First-principles data

* a single Ni adatom on Au(111) under 1.5% of biaxial tension: r²SCAN+rVV10 adatom–Au bond length (shortest) at the lowest-barrier diffusion transition state 2.43 Å, z_TS − z_top(clean) for the lowest-barrier hop 1.64 Å, Bader charge at the saddle point of the lowest-barrier hop 0.40 e, size of the adatom's Hirshfeld spin moment at the activated state of the easiest hop 1.12 μ_B